Simulation summary

Formula & Space group & System & Theory & Remark & Result \\
\hline
CoNiSi2 & P21/m & 2/2 superlattice & DFT-PBEsol & - & net magnetic moment μ 0.08 μ_B/atom \\
Sr2Ni2Cu2SiGe & P3m1 & 2/2 superlattice & TASK & doubtful: differences from other cells or methods may come from unequal k-meshes, smearings or other settings & near-Fermi-level density of states (DOS, window half-width ≈ 0.4 eV) 0.401 states/eV per atom \\
marcasite-type OsN2 & - & - & HSEsol & - & calculated electronic band gap 0.00 eV \\
BaAu2AlGa & Pmm2 & 1/1 superlattice & OFR2 & doubtful & reflectance (589 nm) 68.65 %; refractive index n (λ = 589 nm) 2.000; imaginary part of the refractive index at 589 nm 4.064 \\
SrZnPF & P4/nmm & - & mBEEF & - & median ħω of optical transitions 5.115 eV \\
HfZrNb2 & Cmm2 & - & vdW-DF2 & - & formation energy per atom 0.08 eV/atom \\
Ni3Pd3Cd2 & P-3m1 & 2/2 superlattice & MACE-MPA-0 (machine-learned potential) & - & formation energy per atom -0.06 eV/atom \\
ZnCdAs4 & F222 & 1/1 superlattice & PET-MAD-S 1.6+D3(BJ) (machine-learned potential) & - & compression modulus 48 GPa \\
YSiGe & I-4m2 & 1/1 superlattice & DFT (LDA) & - & near-Fermi-level density of states (DOS, window half-width ≈ 0.4 eV) 0.381 states/eV per atom \\
Mo3WTe2S2Se4 & Pm & 2/2 superlattice & HSE06+D3 & - & mean S–neighbor distance (3 nearest neighbors) 2.401 Å; mean Te–neighbor distance (3 nearest neighbors) 2.681 Å \\
Pt2Pd2Fe3Co3 & Pmm2 & 1 + 1 superlattice & DFT-r2SCAN & - & near-Fermi-level density of states (DOS, window half-width ≈ 0.4 eV) 0.750 states/eV per atom; spin polarization near E_F -61.52 %; max. atomic spin moment m_s 3.118 μ_B \\
CaRhSi & P4/nmm & - & DFT-PBEsol & - & atomic volume 19.2 Å^3/atom \\